layered hexagonal (held flat) AlN with Mg on 8.33% of the cation sites and Zr on 8.33% of the cation sites, clamped to the wurtzite phase's (0001) plane at +2% biaxial strain, one quasi-random Al40Mg4Zr4N48 cell by r²SCAN+rVV10 -> effective coordination number of Al 3.9, mean bond length of Al 1.884 Å, effective coordination number of Mg 4.5, mean bond length of Mg 2.032 Å, effective coordination number of Zr 4.5, mean bond length of Zr 2.052 Å
gaseous Ge(OEt)2, name: diethoxogermanium by CCSD(T)//ωB97X-D3(BJ) (remark: not checked against measurements) -> vertical ionization energy 9.64 eV, adiabatic ionization energy (the cation is rearranged) 8.72 eV, adiabatic electron affinity 0.24 eV, anion vertical detachment energy 0.81 eV
GaP (110) surface, otherwise clean, reaction Ga(CH3)2* → GaCH3* + CH3(g) (desorption of a radical) at a surface P atom, 1.25 nm² supercell by r²SCAN+rVV10 -> length of the Ga-C bond before it breaks 1.96 Å
amorphous indium gallium oxide with an atomic In:Ga ratio of 1:5, Ga atom (bonded to 4 O; 2.97 Å from the defect) at an O vacancy holding one H (charge +1; as H on metal; the missing O was bonded to 4 Ga; nearest metals Ga at 1.9 Å, Ga at 2.2 Å, Ga at 2.3 Å, Ga at 2.5 Å and Ga at 3.3 Å) by LAK on r²SCAN geometries (remark: such values missed their lab check; a learned potential made the glass) -> quadrupole coupling C_Q of ⁷¹Ga 28.2 MHz
gas-phase reaction RhF6 + HCl → RhClF5 + HF by CCSD(T)//ωB97X-D3(BJ) (remark: the same calculation in ωB97M-V missed its lab check on activation energies; DFT didn't confirm the whole path; its basis overbinds saddles with such heavy atoms, so the barrier is probably too low) -> transition-state enthalpy at 298 K (relative to the separated reactants, quartet path, step 2 of 2) -21.4 kJ/mol
Ti5Si3 [P63/mcm], K on Ti's site, the lowest of the inequivalent sites by optB86b-vdW on r²SCAN geometries (remark: not checked against measurements) -> solution energy (against bulk K and bulk Ti) 4.94 eV
interstitial H in amorphous In-W oxide (In:W = 5:1), charge -1, with H bonded to In at 1.86 Å, In at 2.03 Å, and 2.59 Å from the nearest O by DFT-r2SCAN (remark: a learned potential made the glass; this method's wavenumbers just missed their lab check) -> highest harmonic wavenumber of H 1375 cm-1, Bader charge of H -0.43 e
amorphous Ga2O3, O atom (neighbours Ga at 1.83 Å (which has 4 O), Ga at 1.86 Å (4 O), Ga at 1.92 Å (5 O)), defect-free, quenched sample 5, 1 eV broadening, energy scale calibrated to ZnO's measured peak by r²SCAN with half a core hole (remark: not checked against measurements; a learned potential made the glass) -> peak cross-section of the O K-edge absorption (1st of 2 peaks) 1.27 Mb, peak cross-section of the O K-edge absorption (2nd of 2 peaks) 1.40 Mb
shorted metal-ferroelectric-metal structure of Pca2_1 Hf0.5Zr0.5O2(001) with V-terminated VN(111) as top and bottom electrodes, 8 cation planes thick, ordered alloy, rock-salt VN strained to fit the film, abrupt single-domain model, polarization counted from cubic fluorite, polarized from bottom to top, with one O moved from the film's outermost layer into the electrode at the top interface, one per 79 Å², neutral cell by PBEsol on r²SCAN+rVV10 geometries (remark: the same calculation in r2SCAN+rVV10 missed its lab check; an electrode reconstructed; the vacancy moved or changed its form; the defect may be spread over several sites; includes a change in the film far from the defect) -> energy to move that O into the electrode 1.48 eV
polar orthorhombic Hf0.5Zr0.5O2 (space group Pca2_1) with 6.25% of the cations replaced by Y and 3.12% by W, stress-free, one Zr15Hf14Y2WO64 SQS, homogeneous ferroelectric reversal along the tetragonal-mediated path by r²SCAN+rVV10 (remark: not checked against measurements) -> switching barrier 46.8 meV per formula unit, energy of the reversed state relative to the start, with the dopants left in place -5.7 meV per formula unit, spontaneous polarization (half the charge switched along c) 52.7 μC/cm²
gaseous ZnCl(hfac), name: chloro(hexafluoroacetylacetonato)zinc by binary-encounter-Bethe (BEB) theory on G0W0 levels//ωB97X-D3(BJ) (remark: not checked against measurements) -> total electron-impact ionization cross section at 12 eV 0.212 Å², total electron-impact ionization cross section at 15 eV 1.41 Å², total electron-impact ionization cross section at 20 eV 4.59 Å², total electron-impact ionization cross section at 30 eV 11.3 Å², total electron-impact ionization cross section at 50 eV 18.8 Å², total electron-impact ionization cross section at 70 eV 21.7 Å²
gaseous Ta(OH)4, name: tetrahydroxotantalum by G0W0@ωB97X-D3(BJ)//ωB97X-D3(BJ) (remark: not checked against measurements) -> binding energy of occupied level 1 (counted from the highest, with levels of like energy grouped) 6.7 eV, binding energy of occupied level 2 (counted from the highest, with levels of like energy grouped) 11.4 eV, binding energy of occupied level 3 (counted from the highest, with levels of like energy grouped) 11.8 eV, binding energy of occupied level 4 (counted from the highest, with levels of like energy grouped) 12.1 eV, binding energy of occupied level 5 (counted from the highest, with levels of like energy grouped) 12.3 eV, binding energy of occupied level 6 (counted from the highest, with levels of like energy grouped) 12.8 eV